DFT results

At the r2SCAN+U level, Na2FeRuO6 (P21/c) shows a number of electrons in occupied 3d states per Fe atom of 5.7, an occupied Fe 3d band center relative to the Fermi level of -5.81 eV, a number of electrons in occupied 4d states per Ru atom of 5.3, an occupied Ru 4d band center relative to the Fermi level of -5.56 eV, a number of electrons in occupied 2p states per O atom of 4.9 and an occupied O 2p band center relative to the Fermi level of -2.91 eV.
According to r2SCAN meta-GGA, PdGeSbO6 (C2/c) has a number of electrons in occupied 4d states per Pd atom of 8.1, a VBM-referenced center of mass of the occupied Pd 4d partial DOS of -3.14 eV, a number of electrons in occupied 4s states per Ge atom of 0.6, a VBM-referenced center of mass of the occupied Ge 4s partial DOS of -8.62 eV, a number of electrons in occupied 4p states per Ge atom of 0.9 and a VBM-referenced center of mass of the occupied Ge 4p partial DOS of -5.53 eV.